Simulation summary

- Ca$_2$Rh$_3$AlSi$_4$ (P$\bar{4}$m2), neutral Ca self-interstitial ($\mathrm{Ca_{i}}$), 30-atom supercell: optPBE-vdW DOS within ~0.4 eV of E$_F$ 0.440 states/eV per atom
- YPt2Pd3 (C2/m): r²SCAN DOS within ~0.4 eV of E$_F$ 0.734 states/eV per atom
- SnGeCSi$_5$ (P222): WC DOS within ~0.4 eV of E$_F$ 0.202 states/eV per atom
- TiAl3-type Pd3In (I4/mmm), Re substituting for Pd (site 2 of 2), 1 in 24: HISS DOS within ~0.4 eV of E$_F$ 0.347 states/eV per atom
- V2Ru3Ir3 (P-6m2), neutral V-on-Ru antisite, 24-atom cell: GGA-PBEsol DOS within ~0.4 eV of E$_F$ 0.890 states/eV per atom
- IrPt2Al3 (I4/mmm), neutral Al vacancy (next to 4 Al, 4 Ir and 4 Pt), 24-atom cell: r²SCAN (remark: doubtful) DOS within ~0.4 eV of E$_F$ 0.213 states/eV per atom
- ScMnPb (P4/nmm): HSE DOS within ~0.4 eV of E$_F$ 0.299 states/eV per atom, spin polarisation in the vicinity of the Fermi level -37.58 %, largest atomic spin magnetic moment 4.358 μ_B
- Mo3VS4Te4 (Pm), I substituting for Te (site 3 of 4), 1 in 8: rVV10 DOS within ~0.4 eV of E$_F$ 0.480 states/eV per atom
- ZrPtGe (Pnma): v2-sregTM DOS within ~0.4 eV of E$_F$ 0.281 states/eV per atom
- ScRh$_4$Ga$_3$ (R$\bar{3}$m), Ni incorporated on the Rh sublattice ($\mathrm{Ni_{Rh}}$) (8-fold site), on 1 of 16 sublattice sites: HSEsol DOS within ~0.4 eV of E$_F$ 0.231 states/eV per atom
- Hf6CN5 (R-3): GGA-PBEsol DOS within ~0.4 eV of E$_F$ 0.231 states/eV per atom
- Ta$_2$AlC MAX phase, Ag incorporated on the Ta sublattice ($\mathrm{Ag_{Ta}}$), on 1 of 16 sublattice sites: r²SCAN DOS within ~0.4 eV of E$_F$ 0.310 states/eV per atom